double perovskite Ba2CuOsO6, under biaxial strain of -1.5% in the (001) plane | SevenNet-l3i5 (machine-learned potential) (remark: doubtful) | energy relative to the unstrained cell: 1.212 meV/atom | mean in-plane stress, positive in tension: -0.734 GPa
Pb3HgS4 in #215 | r²SCAN-L | volume: 33.4 Å³/atom
CV2 in P-3m1, -1.2% uniaxial strain along [0001] | PET-MAD-S 1.6 (machine-learned potential) | energy relative to the unstrained cell: 1.856 meV/atom | uniaxial stress, positive in tension: -4.846 GPa
VCu6In in #123, using the VPd6In cell parameters | PBEsol | density of states within about 0.2 eV of the Fermi level: 0.643 states/eV per atom | spin polarisation near the Fermi level: 21.42 % | largest spin moment on one atom: 1.896 μB